Computed values

At the r2SCAN molecular dynamics level, the recoil ejection of O from the surface of chlorinated rutile TiO2(110), with 2.6 terminal Cl and 2.6 bridging Cl per nm² (1.15 nm² slab at 0 K, O launched along the outward normal from 1.26 Å below the top atom, 2 bonds to substrate Ti) (remark: not checked against measurements) shows an outward kinetic energy of escaped oxygen (estimated, 8.582 eV recoil) of 0.29 eV and an outward kinetic energy of escaped oxygen (estimated, 11.32 eV recoil) of 3.15 eV. According to r2SCAN molecular dynamics, the recoil ejection of O from the surface of initially bare cubic TaN(100), then modified (added O: 10.4 per nm²) (oxygen at the very top of the slab, attached through 2 O–Ta bonds, recoiling perpendicularly outward, 0 K, 0.77 nm² cell) (remark: not checked against measurements) has an outward kinetic energy of escaped oxygen (estimated, 9.677 eV recoil) of 0.36 eV and an outward kinetic energy of escaped oxygen (estimated, 12.58 eV recoil) of 3.40 eV.